With HSE06, we obtain for Al3In3Sb2As4 in P3m1 a volume of 28 Å³/atom. Calculations on AlAu2Pd2 in I4/mmm with optB88-vdW yield a formation energy of -0.5 eV/atom. Calculations on SiAsS in P-1 ([100] axis strained by +2.4%, remaining dimensions unchanged) with PET-MAD-S 1.6+D3(BJ) (machine-learned potential) yield an energy relative to the unstrained cell of 1.494 meV/atom and a uniaxial stress, positive in tension of 0.872 GPa. With AM05, we obtain for B2PSb in P-4m2 a computed smallest direct gap of 0.658 eV.